* monoclinic Al$_{7}$BN$_{8}$ (Cm, #8), potassium-on-aluminum substitution, an ordered alloy, on the 4b site with 4 N neighbours at a mean 1.90 Å: DD-RSH-CAM minimum K–N interatomic distance in charge state +4 2.43 Å, off-centre displacement of the K atom at charge +4 1.84 Å, minimum K–N interatomic distance in charge state +2 2.22 Å, off-centre displacement of the K atom at charge +2 0.98 Å, minimum K–N interatomic distance in charge state -1 2.28 Å, off-centre displacement of the K atom at charge -1 0.36 Å